Calculated properties

Within r²SCAN, NiPdAg [P4/nmm] is found to have a magnetic moment of 0.32 μB/atom.